DFT results

silylation channel of the gas-phase ZnCl2 + SiH2Cl2 reaction leading to Zn(SiHCl2)Cl + HCl
functional: CCSD(T)//ωB97X-D3(BJ)
remark: not checked against measurements
enthalpy change from reactants to products at 298 K: 97.9 kJ mol⁻¹

the gas-phase reaction HF + SiH3OSiOSiH3 → SiHF(OSiH3)2, second reactant: a molecular model of a twofold Si, which is a silylene; surface modeled: silica
functional: CCSD(T)//ωB97X-D3(BJ)
remark: not checked against measurements
enthalpy change from reactants to products at 298 K: -302.7 kJ mol⁻¹

gas-phase reaction CuEt → CuH + C2H4
functional: ωB97M(2)//PBE0-D3(BJ)
remark: not checked against measurements
reaction enthalpy change, ΔH_rxn (298 K): 107.5 kJ mol⁻¹

gas-phase reaction HfCpCl3 + SiCl(OSiH3)3 → HfCl4 + Si(OSiH3)3(cyclo[CHCHCHCHCH]), second reactant: a molecular model of a chloride; surface modeled: silica
functional: ωB97M-V//ωB97X-D3(BJ)
remark: not checked against measurements
enthalpy change from reactants to products at 298 K: 89.2 kJ mol⁻¹
reaction Gibbs free energy (T = 100 °C, p = 1 bar): 101.6 kJ mol⁻¹
reaction Gibbs free energy (T = 200 °C, p = 1 bar): 104.3 kJ mol⁻¹
reaction Gibbs free energy (T = 300 °C, p = 1 bar): 106.9 kJ mol⁻¹
reaction Gibbs free energy (T = 400 °C, p = 1 bar): 109.4 kJ mol⁻¹

gas-phase reaction Si(iBu)(NMe2)3 → SiH(NMe2)3 + Me2C=CH2
functional: CCSD(T)//PBE0-D3(BJ)
remark: not checked against measurements
reaction enthalpy change, ΔH_rxn (298 K): 105.8 kJ mol⁻¹

gas-phase ligand-exchange reaction WOCl4 + Si2H6 → WH(O)Cl3 + SiH3SiH2Cl
functional: CCSD(T)//ωB97X-D3(BJ)
remark: not checked against measurements
enthalpy change from reactants to products at 298 K: -8.0 kJ mol⁻¹

the gas-phase addition WOF4 + SiH2Cl2 → W(SiH2ClO)ClF4
functional: PBE0-D3(BJ)//ωB97X-D3(BJ)
remark: not checked against measurements
enthalpy change from reactants to products at 298 K: -32.3 kJ mol⁻¹

gas-phase reaction TaCl5 + H2 → TaHCl4 + HCl
functional: ωB97M-V//PBE0-D3(BJ)
remark: not checked against measurements
reaction enthalpy change, ΔH_rxn (298 K): 104.3 kJ mol⁻¹
reaction free energy at 298 K and 1 bar: 93 kJ mol⁻¹
reaction free energy at 500 K and 1 bar: 85 kJ mol⁻¹
reaction free energy at 700 K and 1 bar: 78 kJ mol⁻¹